First-principles data

HSE06 predicts that the (110) surface of GaAl2P3 (space group Cmc21) (7.6 Å film) has an ionization energy of 6.23 eV.
r²SCAN+D3(BJ) gives an InAl₃P₃Sb(112̄0) slab (space group R3m) (4.1 Å film) an ionization energy of 5.85 eV.
HSE06 gives a thortveitite-type Mn₂As₂O₇(110) slab (15.7 Å film) (remark: not the ground state) an ionization energy of 6.84 eV.
r2SCAN predicts that a BaV₂O₆(010) slab (space group C2/m) (3.7 Å film) has an ionization energy of 7.19 eV.
HSE06 predicts that a Rb₂CdF₄(001) slab (space group I4/mmm) (6.9 Å film) has an ionization energy of 6.84 eV.
PBEsol gives the (100) surface of CsRb4Br5 (space group I4/mmm) (9.8 Å film) an ionization energy of 5.45 eV.
HSE06 predicts that a (110) film of Pb3S2I2 (about 12 Å thick (on the ordered crystal's own axes)) has an ionization energy of 5.75 eV.
HSE06 gives a Cs₂ZrCl₄Br₂(110) slab (space group C2/m) (12.7 Å film) an ionization energy of 6.86 eV.
optB88-vdW predicts that a SrYAuSe₃(010) slab (space group P2₁/m) (4.1 Å film) has an ionization energy of 5.38 eV.
HSE06+D3(BJ) gives a 2D form of Bi₅SbS₂Te₇ (space group Cm) (2 layers) an ionization energy of 5.55 eV.
r2SCAN gives the (110) surface of Cu2CdSiS2Te2 (space group Fmm2) (8.6 Å film) an ionization energy of 5.40 eV.
TM predicts that a Sn₂Ge₃S₂Se₃(010) slab (space group Cm) (7.9 Å film) has an ionization energy of 4.71 eV.